DFT results

Crystal & Theory & Remark & ΔE$_{diss}$(0 K) [eV] \\
\hline
gas-phase dissociation PdMe2(PMe3)⁻ → PdMe2⁻ + PMe3 & ωB97M-V//ωB97X-D3(BJ) & not checked against measurements & 0.72 \\